Calculated properties

## BaAuZnIn (R3m, no. 160), neutral indium-site vacancy, 32-site supercell, all Δμ = 0 relative to the elemental phases
DFT-r2SCAN results
formation enthalpy: 0.98 eV

## Ba₅Ga₂Al₃Sn (P6̄m2, no. 187), neutral tin-site vacancy, 44-site supercell, all Δμ = 0 relative to the elemental phases
DFT-PBEsol results
formation enthalpy: 2.02 eV

## Cd₄Zn₃Te₇ (Imm2, no. 44), neutral zinc-site vacancy (site 3 of 3), 28-site supercell, all Δμ = 0 relative to the elemental phases
DFT (LDA) results
remark: doubtful: it includes the strain energy of another functional's geometry
formation enthalpy: 2.29 eV

## MgTiO₃ (P1̄, no. 2), neutral titanium-site vacancy, 30-site supercell, all Δμ = 0 relative to the elemental phases
DFT-HSE06 results
remark: doubtful: it includes the strain energy of another functional's geometry
formation enthalpy: 16.36 eV

## Fe₄Co₃NiB₄ (Amm2, no. 38), neutral iron-site vacancy (site 2 of 3), 36-site supercell, all Δμ = 0 relative to the elemental phases
BEEF-vdW results
remark: doubtful: it includes the strain energy of another functional's geometry
formation enthalpy: 2.04 eV

## Al5P2AsSb2 (Imm2), neutral As-on-Sb antisite, 70-atom cell, from the pure elements
DFT-PBEsol results
formation enthalpy: -0.72 eV

## ZrI₄ (C2/c, no. 15), neutral zirconium-site vacancy, 40-atom cell, Zr-rich growth conditions
PET-OMat-S+D3(BJ) (machine-learned potential) results
formation enthalpy: 5.51 eV

## MgZnGa4O8 (R3m), neutral Zn-on-Mg antisite, 56-atom cell, from the pure elements
DFT (LDA) results
remark: doubtful: it includes the strain energy of another functional's geometry
formation enthalpy: 2.81 eV

## braggite (PdPt₃S₄), neutral sulfur-site vacancy, 32-site supercell, all Δμ = 0 relative to the elemental phases
DFT-PBEsol results
formation enthalpy: 3.67 eV

## Na₂ScTlCl₆ (R3, no. 146), neutral chlorine self-interstitial, 40-site supercell, all Δμ = 0 relative to the elemental phases
DFT-r2SCAN results
formation enthalpy: 0.55 eV

## ordered HfSe₁.₄Te₀.₆ (Cm, no. 8), neutral tellurium-site vacancy (site 1 of 3), 30-site supercell, all Δμ = 0 relative to the elemental phases
vdW-DF-cx results
remark: doubtful: it includes the strain energy of another functional's geometry
formation enthalpy: 3.18 eV

## ordered AlP₀.₈Sb₀.₂ (I4̄, no. 82), neutral antimony-site vacancy, 40-site supercell, all Δμ = 0 relative to the elemental phases
DFT-HSE06 results
formation enthalpy: 4.01 eV

## ordered LiInS₀.₅Te₁.₅ (C2, no. 5), neutral indium-site vacancy, 32-site supercell, all Δμ = 0 relative to the elemental phases
MACE-MPA-0 (machine-learned potential) results
formation enthalpy: 2.96 eV

## MnFePt2Ni12 (P4/mmm), neutral H interstitial, 32-atom cell, from the pure elements
SOGGA11 results
remark: doubtful: it includes the strain energy of another functional's geometry
formation enthalpy: 0.40 eV

## Zr₄InN (P2/m, no. 10), neutral nitrogen-site vacancy, 24-site supercell, all Δμ = 0 relative to the elemental phases
PET-MAD-S 1.6 (machine-learned potential) results
formation enthalpy: 4.32 eV

## IrO₂ (P4₂/mnm, no. 136), neutral oxygen-site vacancy, 24-atom cell, Ir-rich growth conditions
PET-MAD-S 1.6 (machine-learned potential) results
formation enthalpy: 2.63 eV

## V₃Mo (Fm3̄m, no. 225), neutral vanadium-site vacancy (next to 4 Mo and 4 V), 32-atom cell, V-rich growth conditions
DFT (LDA) results
remark: doubtful: it includes the strain energy of another functional's geometry
formation enthalpy: 3.25 eV

## Ba2TiMoO6 (I4/mmm), neutral O vacancy, 30-atom cell, from the pure elements
DFT-PBEsol results
formation enthalpy: 5.80 eV

## MgTe (P4₂/mnm, no. 136), neutral tellurium-site vacancy, 32-atom cell, Mg-rich growth conditions
DFT-r2SCAN results
formation enthalpy: 1.98 eV

## Ta₂CrC₃ (P3̄m1, no. 164), neutral chromium antisite on the tantalum site (site 1 of 3), 48-site supercell, all Δμ = 0 relative to the elemental phases
r2SCAN+rVV10 results
remark: doubtful: it includes the strain energy of another functional's geometry
formation enthalpy: 1.82 eV

## LaIr₂Ga₂ (I4/mmm, no. 139), neutral lanthanum antisite on the gallium site, 25-site supercell, all Δμ = 0 relative to the elemental phases
MACE-MPA-0 (machine-learned potential) results
formation enthalpy: 1.77 eV

## Mg₂NbIn (P4/mmm, no. 123), neutral indium-site vacancy, 32-site supercell, all Δμ = 0 relative to the elemental phases
DFT-r2SCAN results
formation enthalpy: 2.93 eV

## CsKPdH4 (I-4m2), neutral Pd vacancy, 56-atom cell, from the pure elements
DFT-PBEsol results
formation enthalpy: 1.83 eV

## In₃Ga₄As₂Sb₅ (P1, no. 1), neutral arsenic-site vacancy (next to 3 Ga and 1 In), 28-site supercell, all Δμ = 0 relative to the elemental phases
WC results
remark: doubtful: it includes the strain energy of another functional's geometry
formation enthalpy: 2.27 eV

## Ti₃Si (Pm3̄n, no. 223), neutral titanium-site vacancy, 32-atom cell, Si-rich growth conditions
SevenNet-l3i5 (machine-learned potential) results
formation enthalpy: 1.03 eV

## ordered MgHf₀.₅Ti₀.₅N₂ (P2/m, no. 10), neutral magnesium-site vacancy (site 1 of 2), 32-site supercell, all Δμ = 0 relative to the elemental phases
DFT-PBEsol results
formation enthalpy: 5.25 eV

## HfSnO₄ (I4̄m2, no. 119), neutral hafnium-site vacancy, 30-site supercell, all Δμ = 0 relative to the elemental phases
BEEF-vdW results
formation enthalpy: 17.37 eV

## KH (Fm3̄m, no. 225), neutral hydrogen-site vacancy, 32-atom cell, K-rich growth conditions
DFT-r2SCAN results
formation enthalpy: 0.53 eV

## Ca₃Ni₆Cu₂Al (C2/m, no. 12), neutral calcium-site vacancy (16-fold site), 36-site supercell, all Δμ = 0 relative to the elemental phases
DFT (LDA) results
remark: doubtful: it includes the strain energy of another functional's geometry
formation enthalpy: 2.59 eV

## NaSrVF₆ (P312, no. 149), neutral fluorine self-interstitial, 27-site supercell, all Δμ = 0 relative to the elemental phases
DFT-HSE06 results
remark: doubtful: it includes the strain energy of another functional's geometry
formation enthalpy: -0.83 eV

## ordered In₀.₆Al₀.₄P₀.₆Sb₀.₄ (Cm, no. 8), neutral antimony antisite on the aluminum site (next to 4 P), 30-site supercell, all Δμ = 0 relative to the elemental phases
DFT-PBEsol results
formation enthalpy: 1.50 eV

## La₂AgAl₇ (P4mm, no. 99), neutral lanthanum-site vacancy (next to 16 Al), 40-site supercell, all Δμ = 0 relative to the elemental phases
vdW-DF-cx results
remark: doubtful: it includes the strain energy of another functional's geometry
formation enthalpy: 3.83 eV